Within r²SCAN on r²SCAN+rVV10 cells, amorphous As2Se3 (remark: a learned potential made the glass) is found to have a static dielectric constant of 10.57 and an electronic dielectric constant of 7.47.
amorphous TiSi2O6 was studied in r²SCAN on r²SCAN+rVV10 cells (remark: a learned potential made the glass), where its static dielectric constant equals 5.70 and its electronic dielectric constant equals 2.70.